hexagonal ordered Si₀.₅Sn₀.₅ (P6₃mc, hexagonal), pressure: 4 GPa / GFN1-xTB (tight binding) / volume: 25.9 Å³/atom